DFT results

crystal, theory, remark, result
Cu diffusion in bulk hcp Ru, RPBE, the same calculation in r2SCAN missed its lab check, "energy difference between substitutional Cu and the most stable state of Cu there 0.00 eV; relative energy of the substitutional Cu–vacancy pair on Ru sites, referenced to the most stable Cu state there 2.45 eV"
Cu diffusion in bulk fcc Al, RPBE, the same calculation in r2SCAN missed its lab check, "energy difference between substitutional Cu and the most stable state of Cu there 0.00 eV; relative energy of the substitutional Cu–vacancy pair on Al sites, referenced to the most stable Cu state there 0.64 eV"
grain boundary diffusion of Cu along the Σ7 (321)[-111] symmetric tilt boundary in fcc Au, PBEsol, the same calculation in r2SCAN missed its lab check, "energy difference between substitutional Cu and the most stable state of Cu there 0.00 eV; relative energy of the substitutional Cu–vacancy pair on Au sites, referenced to the most stable Cu state there 0.38 eV; energy of the Cu interstitial/interstitialcy relative to the lowest-energy Cu configuration there 0.16 eV"